First-principles data

compound, symmetry, theory, remark, result
tetragonal LiTlO2, "I41/amd, No. 141", "a search for the first decomposition (r2SCAN), in part estimated by learned potentials", the crystal is unstable, O2 release energy 1.50 eV per molecule
2H-barium manganite, "P63/mmc, No. 194", DFT (r2SCAN), -, O2 release energy 6.13 eV per molecule; first-step weight loss due to O2 release 1.7 %
orthorhombic SZO, "Imma, No. 74", DFT (r2SCAN), -, O2 release energy 11.93 eV per molecule; first-step weight loss due to O2 release 18.8 %
double perovskite Sr2AlTaO6, Fm-3m, DFT (r2SCAN), -, O2 release energy 10.48 eV per molecule; first-step weight loss due to O2 release 10.9 %
monoclinic SrLaFe2O6, "Cm, No. 8", r2SCAN+U, -, O2 release energy 1.44 eV per molecule; first-step weight loss due to O2 release 1.8 %
orthorhombic potassium plumbate, "Cmc21, No. 36", DFT (r2SCAN), the crystal is unstable, O2 release energy 2.12 eV per molecule
tetragonal KBa3Ag4O8, "I4/mmm, No. 139", DFT (r2SCAN), the crystal is unstable, O2 release energy -0.15 eV per molecule
trigonal RbKCrO4, "P3m1, No. 156", DFT (r2SCAN), the crystal is unstable, O2 release energy 4.46 eV per molecule